{"formula": "K2SbH", "sg": "#107", "xc": "HSE", "calculated band gap [eV]": 2.0}
{"formula": "Ga6YSb3Se6", "sg": "#186", "xc": "HSE", "calculated band gap [eV]": 1.6}